Simulation summary

crystal	space group	case	functional	calculated max. energy gap near E<sub>F</sub> [eV]	calculated ε(lowest unoccupied) − ε(highest occupied) [eV]
SrGa<sub>2</sub>B<sub>2</sub>O<sub>7</sub>	No. 155	Al substitutional on B (Al<sub>B</sub>), 1 in 8	r2SCAN+rVV10	4.223	4.223
Cd<sub>2</sub>STe	No. 31	neutral interstitial Cu (Cu<sub>i</sub>), 32-atom cell	HLE16	1.366	0.000